Simulation summary

Crystal	Space group	Method	Result
Zr4GeSb	P4/mcc	r2SCAN	elastic constant (C11) 215 GPa; elastic constant (C12) 73.0 GPa; elastic constant (C13) 68.9 GPa; elastic constant (C33) 228 GPa; elastic constant (C44) 97.2 GPa; elastic constant (C66) 68.7 GPa
Y2MgSnO6	R3	r2SCAN	elastic constant (C15) 2.2 GPa
SrRhGa5	P4/mmm	r2SCAN	elastic constant (C11) 145 GPa; elastic constant (C12) 25.4 GPa; elastic constant (C13) 39.2 GPa; elastic constant (C33) 125 GPa; elastic constant (C44) 48.3 GPa; elastic constant (C66) 35.6 GPa
Ti2Ga3Al	Cmmm	r2SCAN	elastic constant (C11) 224 GPa; elastic constant (C12) 65.4 GPa; elastic constant (C13) 79.4 GPa; elastic constant (C22) 215 GPa; elastic constant (C23) 62.7 GPa; elastic constant (C33) 204 GPa